Calculated properties

CaO$_{4}$Zn$_{3}$ (#215)
functional: GGA-PBEsol
bulk modulus: 124 GPa

Al$_{5}$As$_{2}$Sb$_{3}$ (#166)
functional: r²SCAN
bulk modulus: 73 GPa

CuInNSc$_{2}$ (#123)
functional: MACE-MPA-0 (machine-learned potential)
bulk modulus: 84 GPa

HfN$_{4}$TaZr$_{2}$ (#10)
functional: PET-OMat-S (machine-learned potential)
bulk modulus: 263 GPa

AgS$_{2}$Sc (#156)
functional: r²SCAN
bulk modulus: 74 GPa

CsGaHP (#156)
functional: PET-MAD-S 1.6 (machine-learned potential)
bulk modulus: 39 GPa

La$_{2}$MgO$_{6}$Si (#148)
functional: MACE-MPA-0 (machine-learned potential)
bulk modulus: 170 GPa

PSe$_{4}$Zn$_{2}$ (#121)
functional: SevenNet-l3i5 (machine-learned potential)
bulk modulus: 34 GPa

CuGaSe$_{2}$ (#84)
functional: r²SCAN
bulk modulus: 11 GPa
measured: CuGaSe2 (chalcopyrite, I-42d): bulk modulus = 71 GPa

wurtzite SeZn (#186)
functional: LDA
bulk modulus: 71 GPa
measured: SeZn (zincblende, F-43m): bulk modulus = 62.4 GPa

CdCu$_{2}$PbS$_{2}$Se$_{2}$ (#42)
functional: GGA-PBEsol
bulk modulus: 63 GPa

Ba$_{2}$HSb (#129)
functional: GGA-PBEsol
bulk modulus: 33 GPa